bixbyite indium(III) oxide, pair made of an oxygen interstitial and a tin dopant on an indium site, charge 0, spin 1/2, on the In site with 6 O at a mean 2.19 Å, about C1 symmetry, nucleus: O with 4 In at 2.08 to 2.25 Å, 2.52 Å from the atom with the most spin; PBEsol on HSE06 geometries (remark: this charge is never the stable one); isotropic ¹⁷O HFCC -5.47 MHz; ¹⁷O dipolar hyperfine coupling T (A∥ = a_iso + 2T) -6.10 MHz; eQV_zz/h at the ¹⁷O nucleus 1.01 MHz; atomic spin population (Voronoi partitioning) 0.036 electrons
Cl substituting for Ni at the coincidence interface of Si-terminated NiSi2(111) with O-terminated α-quartz SiO2(0001), A = 0.88 nm² per solute, coincidence lattice of 7:4 surface meshes, azimuthal rotation 19.1°, SiO2 strained by 2.4% and 2.4%; r2SCAN meta-GGA (remark: not checked against measurements; an idealized interface, with no sites tried inside the SiO2; the partner has distorted; a lower, rearranged form isn't counted; the conductor would break within itself first; the bare oxygen-rich face may have a lower form); surface segregation energy of a substitutional solute from bulk NiSi2 onto the NiSi2 fracture surface (< 0 when bound) -7.25 eV
oxygen vacancy near the HfO2/Ge(001) interface, 0.2 Å into the amorphous HfO2 from interface 2, the lower (001) face of Ge against HfO2, at a site bonded to 2 Ge + 1 Hf; HSE06 hybrid DFT (remark: one site in one model; one charge is only metastable; includes a wider rearrangement of the stack; this method missed its lab check); thermodynamic charge-state transition energy (0/-1) from the top of the germanium valence band 1.55 eV; separation of the Ge conduction-band bottom from the 0/-1 charge-state transition level, E_CBM − ε -0.89 eV; (0/-1) charge transition level above the a-HfO2 VBM 3.34 eV; (0/-1) charge transition level below the CBM of amorphous HfO2 2.22 eV; thermodynamic charge-state transition energy (0/-2) from the top of the germanium valence band 1.18 eV; separation of the Ge conduction-band bottom from the 0/-2 charge-state transition level, E_CBM − ε -0.51 eV
α-cristobalite SiO2(101) with 4.9 single silanols per nm², those unreacted O-H bonds that were held in place (5 per cell) around the step O-MoCl4* + SiH4 → O-MoHCl3* + SiH3Cl (earlier: MoCl5 binds at O-H and loses Cl as HCl), 1.6 nm² cell; finite-field PBEsol (remark: not checked against measurements; the product may have lower forms; each bond is taken as a local mode); ΣI_IR of their stretches (after the step, E ∥ surface normal) 57 km/mol
magnesium-doped ZnS, hexagonal BN-like polymorph with planarity enforced, 4.17% cation-site doping, fully relaxed, single Zn46Mg2S48 SQS; DFT-LDA (remark: not checked against measurements); a-axis length 3.917 Å; c lattice parameter 5.599 Å
bare bixbyite Y2O3(111), recoil ejection of O from the surface, outermost O atom with 3 O-Y bonds to the surface, 10.19 eV recoil along the outward surface normal, 1.94 nm² cell, 0 K, single trajectory; r²SCAN molecular dynamics; upward displacement of the O atom at 55.73 fs 3.54 Å; upward displacement of the O atom at 69.08 fs 4.06 Å
aqueous V-O scission with HCl as the etching species (VO(OH)2-OVO(OH)2 cluster for V2O5), 3 additional explicit water molecules, 1 M preassociated etchant, incoming ligand binds to the metal first; ωB97M-V/SMD//B3LYP-D4 (remark: this method missed its lab check; the change with temperature is unreliable; the metal has fewer neighbors than in many solids, so may react far more easily than its film; the metal may hold too few waters; ωB97M-V's barriers on metals are below measured ones; forms with a further bridge, which can be much lower, were left out); log₁₀(k_TST/s⁻¹) per bond (80 °C, [preassociated etchant] = 1 M) 4.2
a 2-atom Mg cluster on β-Si3N4(10-10) with 4.5 NH2 and 4.5 NH per nm², unreacted with the surface; r²SCAN+rVV10 (remark: this method missed its lab check); total energy difference, heaped or upright configuration minus flat-lying configuration -0.13 eV
amorphous oxide of In and Ga in the atomic ratio 2:1, In atom (neighbours O at 2.11, 2.14, 2.22, 2.25, 2.28 and 2.29 Å; nearest metal Ga at 3.14 Å; 2.23 Å from the defect) at an O vacancy (charge +2; the missing O was bonded to 2 In and 1 Ga; nearest metals In at 2.2 Å, In at 2.2 Å, Ga at 2.9 Å, In at 3.1 Å and Ga at 3.2 Å); r2SCAN meta-GGA (remark: such values missed their lab check, which had only other elements; a learned potential made the glass); ¹¹⁵In nuclear quadrupole coupling constant (C_Q) 189 MHz; EFG asymmetry parameter η 0.73
amorphous In-Ga oxide (In:Ga = 1:2), O atom (bonded to 1 In and 3 Ga; to 3 Ga without the defect; 3.61 Å from the defect) at an O vacancy holding two H (charge +2; as one H on metal and a hydroxyl; the missing O was bonded to 2 In and 1 Ga; nearest metals Ga at 1.9 Å, In at 2.3 Å, In at 2.4 Å, In at 3.4 Å and Ga at 3.5 Å); LAK on r²SCAN geometries (remark: such values missed their lab check; a learned potential made the glass; includes a lasting rearrangement of the glass); oxygen-17 quadrupolar coupling C_Q -5.23 MHz
adsorbate-free Mo(110), band of the symmetric stretch of H bonded to B and Mo (mixed with the antisymmetric stretch of H bonded to B and Mo; the 2nd highest in wavenumber of 3 such; one mode per cell) at the reacting site after the step BH3 → BH2* + H*, 1.1 nm² surface cell; r²SCAN+rVV10 (remark: the product may have lower forms); proportion of the band due to the named motion 69 %
B2H6 on hydroxyl-covered β-Ga2O3(010), terminal OH density 5.8 nm⁻², bridging OH density 5.8 nm⁻², adsorbed as the whole molecule, 0.73 per square nanometre; RPBE-D3//r²SCAN+rVV10 (remark: not checked against measurements); ΔE_ads (negative means binding) -0.42 eV